DFT results

PBEsol gives AgCu4Sn (space group F-43m, cubic) a density of states within about 0.2 eV of the Fermi energy of 0.386 states/eV per atom.